First-principles data

Sr₃Rh₄Zn₂, slab model of the (001) surface, about 8 Å thick (on the ordered crystal's own axes), with Ir for the outermost Rh | MS0 | spin polarisation near the Fermi level -17.66 % | largest spin moment on one atom 0.348 μB